Simulation summary

Formula & Symmetry & Functional & Remark & Energy of mixing from Ge2Sb2SeTe4 and Sn2Sb2SeTe4 in the Cm structure [meV/atom] \\
\hline
monoclinic SnGeSb2SeTe4 & Cm & HSE03 & doubtful: it includes the strain energy of another functional's geometry & 11.48 \\